Simulation summary

- rhombohedral InSbSnS (11$\bar{2}$0) [R3m], 9.5-Å-thick slab: PBEsol γ$_{surf}$ 0.30 J m-2